GW (G0W0@r2SCAN) run on C3H6MoN2O6 in P21/m, at 1.5 GPa finished: calculated band gap = 5.41 eV
HSE06+D3 run on SiH₂Br₂ in C2/c, #15 finished: calculated band gap = 6.15 eV